Computed values

MACE-MPA-0 (machine-learned potential) run on InBNAs (space group R3m) finished: K0 = 71 GPa
DFT-LDA run on ordered CsPbCl0.5Br2.5 (space group Fmm2) finished: K0 = 26 GPa